First-principles data

compound & space group & case & functional & remark & surface energy γ [J/m^2] \\
\hline
(100)-oriented vanadium dioxide surface & Cmcm & 8.4 Å thick layer & HSE06 & doubtful: it includes the strain energy of another functional's geometry & 1.36 \\
(001)-oriented BaZnSn$_2$ surface & Cmcm & 9.5 Å thick layer & r2SCAN & - & 0.60 \\
(110)-oriented Ti$_5$Pt$_4$Pd surface & P4/mmm & 3.9 Å thick layer & HSE06 & doubtful: it includes the strain energy of another functional's geometry & 2.12 \\
HfRuPtSi2 & I-4m2 & (100) surface, 3.9 Å film & LDA & doubtful: it includes the strain energy of another functional's geometry & 2.09 \\